According to PBEsol ΔSCF on r²SCAN geometries, S_N-Ga_Al in w-aluminum nitride (charge -1, atom: Al with 3 N at 1.85 to 1.86 Å and 1 S at 2.21 Å, 2.2 Å from the defect) (remark: such values missed their lab check, which had only other elements) has a binding-energy shift of the Al 2p photoemission peak from its position in the defect-free material of -0.20 eV.
At the HSE06 ΔSCF level, an Al atom (bonded to 4 O at 1.78 to 1.91 Å and 1 Al at 2.75 Å; 1.8 Å from the defect's centre; 4.0 Å into the amorphous Al2O3 from the interface) at an O vacancy (charge 0; 2.6 Å into the amorphous Al2O3 from the interface) in a stack of a-Al2O3 on (-201)-oriented β-Ga2O3 (remark: atoms' shifts narrowly missed their lab check; one small model of the interface; the glass has partly ordered; the frozen core made Al's shifts 12% off in test molecules) shows a XPS binding-energy shift of Al 2p from the same atom's defect-free value of -0.27 eV.
According to r²SCAN ΔSCF, an Al atom (bonded to 3 O at 1.79 to 1.91 Å and 2 Mo at 2.66 to 2.97 Å; 2.3 Å into the amorphous Al2O3 from the electrode's outer plane) in a stack of amorphous Al2O3 sandwiched between two Mo(110) electrodes (remark: atoms' shifts narrowly missed their lab check; one small model of the interface; the stack has a lower, rebuilt form; the shift's zero is unsure by a few tenths of an eV; the frozen core made Al's shifts 12% off in test molecules) has an Al 2p binding energy shift relative to the average in amorphous Al2O3 at 3 to 5.5 Å from the metal of -1.70 eV.
At the PBEsol ΔSCF on HSE06 geometries level, an Al atom (bonded to 3 N at 1.80 to 1.82 Å; 2.4 Å from the defect's centre; 3.3 Å into the Al0.25Ga0.75N from the interface at the Ga face (0001) of Al0.25Ga0.75N) at an N vacancy (charge +3; 4.0 Å into the Al0.25Ga0.75N from the interface at the Ga face (0001) of Al0.25Ga0.75N) in a stack of Al2O3/Al0.25Ga0.75N(0001) (remark: atoms' shifts narrowly missed their lab check; one small model of the interface; the glass has partly ordered; the frozen core made Al's shifts 12% off in test molecules) shows a XPS binding-energy shift of Al 2p from the same atom's defect-free value of 1.64 eV, an initial-state contribution to the Al 2p core-level shift relative to the same atom without the defect of 1.77 eV and a screening part of the defect-induced Al 2p core-level shift (same atom, with vs. without the defect) of -0.13 eV.
According to r²SCAN ΔSCF on HSE06 geometries, an Al atom (bonded to 1 O at 1.82 Å, 1 C at 2.04 Å and 2 Al at 2.49 to 2.52 Å; 1.2 Å from the defect's centre; 1.2 Å into the amorphous Al2O3 from the interface at the C face (000-1) of 4H-SiC) at an O vacancy (charge -2; 1.8 Å into the amorphous Al2O3 from the interface at the C face (000-1) of 4H-SiC) in a stack of Al2O3 on 4H-SiC(0001) (remark: atoms' shifts narrowly missed their lab check; one small model of the interface; the frozen core made Al's shifts 12% off in test molecules) has a XPS binding-energy shift of Al 2p from the same atom's defect-free value of -3.41 eV.
According to HSE06 ΔSCF on r²SCAN geometries, Ti_Al in B3 aluminum arsenide (charge +1, atom: Al with 4 As at 2.45 to 2.50 Å, 4.0 Å from the defect) (remark: such values missed their lab check, which had only other elements; one k-point can split like atoms by about 0.3 eV) has a binding-energy shift of the Al 2p photoemission peak from its position in the defect-free material of 0.36 eV.
At the PBEsol ΔSCF on HSE06 geometries level, an Al atom (bonded to 3 O at 1.81 to 1.84 Å and 1 Al at 2.77 Å; 1.5 Å from the defect's centre; 2.0 Å into the amorphous Al2O3 from the interface) at an O vacancy (charge 0; 2.1 Å into the amorphous Al2O3 from the interface) in a stack of amorphous Al2O3 on amorphous In3GaZn2O8 (remark: atoms' shifts narrowly missed their lab check; one small model of the interface; the frozen core made Al's shifts 12% off in test molecules) shows a XPS binding-energy shift of Al 2p from the same atom's defect-free value of -0.28 eV, an initial-state contribution to the Al 2p core-level shift relative to the same atom without the defect of 0.43 eV and a screening part of the defect-induced Al 2p core-level shift (same atom, with vs. without the defect) of -0.71 eV.
According to HSE06 ΔSCF, an Al atom (bonded to 3 N at 1.89 to 1.95 Å; 1.8 Å from the defect's centre; 5.8 Å into the Al0.25Ga0.75N from the interface at the metal face (0001) of Al0.25Ga0.75N) at an N vacancy (charge 0; spin moment 1 μB; 5.8 Å into the Al0.25Ga0.75N from the interface at the N face (000-1) of Al0.25Ga0.75N) in a stack of Si3N4 on the polar faces of Al0.25Ga0.75N (remark: atoms' shifts narrowly missed their lab check; one small model of the interface; the mean of any spin-split line; the frozen core made Al's shifts 12% off in test molecules) has a XPS binding-energy shift of Al 2p from the same atom's defect-free value of -0.02 eV.